Simulation summary

r2SCAN on r2SCAN+rVV10 geometries predicts that a surface Ru atom (bonded to 9 Ru, and to Br of the adsorbate; level with the adsorbate-free surface's top heavy atom; one of 6 alike) beside reacted Br2 (split into 2 × Br (on Ru)) on clean Ru(0001) (surface concentration Γ = 0.99 nm⁻²) (remark: other products may be lower) has a ground-state Bader charge of Ru of 0.04 e, a Ru Bader charge (core-hole state, incl. hole charge) of -0.24 e and an initial-state Ru 3d5/2 CLS range over like atoms (max − min) of 0.10 eV.